DFT results

At the PBEsol level, B2PAs (P3m1) (+2.4% biaxial strain in the (0001) plane) shows a total (electronic + ionic) dielectric constant of 10.
According to LDA+SOC, yttrium(III) selenide (P-3m1) has a shear modulus (VRH average) of 16.20 GPa, an isotropic Young's modulus in the Voigt–Reuss–Hill (VRH) scheme of 44.86 GPa, an elastic tensor component C$_{11}$ of 83.74 GPa, an elastic tensor component C$_{12}$ of 59.56 GPa and an elastic tensor component C$_{13}$ of 56.21 GPa.
According to PBEsol, Cs$_{4}$BiPO$_{5}$ (Cm) has a n at 193 nm of 1.668, an absorption index k at 193 nm of 0.771 and a long-wavelength index of refraction (isotropic average) of 1.933.
At the PBEsol+D3 level, CaSiCl$_{6}$ (Fm-3m) shows a m$_{e}$* of 0.45 m₀.
According to PBEsol, WMo$_{4}$Al$_{3}$ (I4/mcm) (in the WMo$_{4}$Si$_{3}$ lattice) has a N(E) within ~0.4 eV of E$_{F}$ of 0.529 states/eV per atom.
According to MACE-MPA-0 (machine-learned potential), B$_{5}$Al$_{3}$PSb$_{7}$ (Pmm2) (-0.8% strain applied along the [100] axis) has an average volume per atom of 21 Å³ per atom.
According to SevenNet-l3i5 (machine-learned potential), MgV2O5 (Cmcm) has an average volume per atom of 13 Å³ per atom.
According to r2SCAN, Co$_{2}$BiSbO$_{6}$ (R-3) has a N(E) within ~0.2 eV of E$_{F}$ of 0.680 states/eV per atom, an electron spin polarization in an energy window around E$_{F}$ of -100 % and a largest single-site spin moment (m$_{max}$) of 2.641 μ_B.
At the r2SCAN+D3(BJ) level, C$_{8}$H$_{6}$F$_{3}$NO (P-1) (under 3 GPa pressure) shows a first-shell F bond distance (max.) of 1.355 Å and a relative change in volume ΔV/V$_{0}$ of -13.95 %.
At the vdW-DF2 level, Ir2Ni (Pnma) shows a computed band gap of 0.0 eV.
At the r2SCAN level, W3MoO12 (Pmm2) (+1% biaxial strain in the (010) plane) shows a m$_{e}$* of 0.27 m₀.
According to rVV10, C$_{10}$H$_{8}$N$_{2}$ (P2$_{1}$/c) (+1% strain applied along the [001] axis) has an E(ε) − E(0) of 0.018 meV atom⁻¹ and a uniaxial stress (+ tensile, − compressive) of 0.087 GPa.
At the rVV10 level, C$_{26}$H$_{10}$F$_{4}$S$_{4}$ (P2$_{1}$/c) (under 2 GPa pressure) (remark: doubtful: the k-points may have missed a band edge, or a crossing of bands) shows a harmonic average of the effective mass of holes over crystal directions of 4.020 m₀.
According to PBEsol, Yb$_{3}$InC (Pm-3m) (remark: doubtful: two programs disagree under PBEsol) has a N(E) within ~0.2 eV of E$_{F}$ of 1.505 states/eV per atom.
At the LDA level, Sr$_{2}$Ag$_{2}$PSb (P-6m2) (under 0.5 GPa pressure) shows a N(E) within ~0.2 eV of E$_{F}$ of 0.040 states/eV per atom.
According to vdW-DF2, Au$_{2}$SnSb (P-6m2) has a lowest optical phonon frequency at Γ (imaginary shown as negative) of 41.55 cm^-1.